Simulation summary

With PBEsol ΔSCF on r²SCAN+rVV10 geometries, we obtain for a surface Hf atom (bonded to 6 O, and to 2 F of the adsorbate; 1.3 Å below the adsorbate-free surface's top heavy atom) beside reacted XeF2 (split into Xe (with no bond to the surface) and 2 × F (on Hf)) on hydroxylated monoclinic HfO$_2$(001) surface (7.6 bridging OH/nm²) (at a coverage of 0.95/nm²) (remark: its lab check passed, but had no case like this; its calibration, in a metal, may not carry over; other products may be lower; less sure for a transition metal in a compound) a Hf 4f7/2 binding energy (referenced to the vacuum level of the adsorbate-free surface, calibrated to one measured line) of 21.45 eV.